When Sc2InPuO8 (space group Cmmm, No. 65) is calculated with r2SCAN+U, the closest Pu–O contact distance is 1.97 Å, the closest Sc–O contact distance is 2.02 Å and the closest In–O contact distance is 2.06 Å. When Lu2S2BrCl (space group Pmm2, No. 25) is calculated with r2SCAN+rVV10, the closest Lu–Cl contact distance is 2.60 Å, the closest Lu–S contact distance is 2.65 Å and the closest Lu–Br contact distance is 2.74 Å. When AgScSbS4 (space group Imma, No. 74) is calculated with DFT-r2SCAN, the closest Ag–S contact distance is 2.49 Å, the closest Sc–S contact distance is 2.59 Å and the closest Sb–S contact distance is 2.60 Å. When GaCr4Te8 (space group F-43m, No. 216) is calculated with r2SCAN+rVV10, the closest Ga–Te contact distance is 2.63 Å and the closest Cr–Te contact distance is 2.69 Å. We ran r2SCAN+rVV10 on Tl3CrSn2Te6 (space group C2/m, No. 12) and found that its closest Cr–Te contact distance is 2.77 Å, its closest Sn–Te contact distance is 3.04 Å and its closest Tl–Te contact distance is 3.31 Å. When Cs2LaF6 (space group P-62m, No. 189) is calculated with DFT-r2SCAN, the closest La–F contact distance is 2.41 Å and the closest Cs–F contact distance is 2.95 Å. We ran r2SCAN+rVV10 on C16H12O2S2 (space group P2_1/c, No. 14) and found that its closest C–H contact distance is 1.08 Å, its closest C–O contact distance is 1.36 Å, its shortest C–C bond length is 1.38 Å and its closest C–S contact distance is 1.73 Å. We ran r2SCAN+U on PbUF6 (space group Fm-3m) and found that its closest U–F contact distance is 2.19 Å and its closest Pb–F contact distance is 2.45 Å.